First-principles data

r2SCAN+rVV10 gives the etch step (*Si)(*SiH)SiH2 + H(g) → (*SiH)SiH3 + *Si• (H• breaking the Si-Si back bond; once the site has reacted with 1 H2) on Si(110) with a monolayer of H (one on each outermost Si atom) (1.25 nm² cell) a length of the new silicon–hydrogen bond in the reaction product of 1.48 angstrom.